m-Hf0.5Zr0.5O2 (010) slab in vacuum (P21/c, 6 cation layers), Hf and Zr in alternate planes, with 4 H2O taken up on each face per 27 Å² cell by HSE06 on r2SCAN+rVV10 geometries (remark: not checked against measurements; some molecules are loosely bound and turn easily; sensitive to the arrangement of H; the k-mesh can miss a band edge) -> electron affinity χ referenced to the bulk CBM on the side with the higher vacuum level 2.24 eV, electron affinity from the bulk CBM at the surface with the lower vacuum level 1.02 eV